PBE gives Sn_P in Al₂AsP (#115) (1 in 8) (remark: doubtful: it includes the strain energy of another functional's geometry) a substitution energy E_sub of 2.75 eV.

MS2 predicts that a sheet of Ge4H has a conduction band minimum below the vacuum level of 4.14 eV.

PBEsol predicts that BiMg₂ (#38) has a lattice constant a of 4.942 Å, a unit-cell edge length b of 3.528 Å, a c lattice constant of 17.31 Å, a density ρ of 5.668 g/cm^3, a mean nearest-neighbour (NN) spacing of 3.132 Å and a minimum distance between any two atoms of 3.085 Å.

PET-OMat-S (machine-learned potential) predicts that the (111) facet of Co₃Mo (#221) (4.1 Å film) has a surface energy per unit area of 2.28 J/m2.